{"compound": "GaN(0001)–Al2O3 interface structure", "system": "N atom (bonded to 3 Ga at 1.87 to 1.90 Å; 2.0 Å from the defect's centre; 4.1 Å into the GaN from the interface at the Ga face (0001) of GaN) at a Ga vacancy (charge +3; 3.4 Å into the GaN from the interface at the Ga face (0001) of GaN) in a stack", "method": "PBEsol ΔSCF on HSE06 geometries", "remark": "atoms' shifts narrowly missed their lab check; one small model of the interface; the glass has partly ordered; includes a wider rearrangement of the stack; atoms move off their sites", "N 1s binding energy shift referenced to the average in the interior of defect-free GaN [eV]": -0.61, "N 1s binding energy shift due to initial-state effects, relative to the line averaged over the GaN interior before the defect is introduced [eV]": -0.16, "N 1s CLS, final-state term (zero at the mean line inside defect-free GaN) [eV]": -0.45}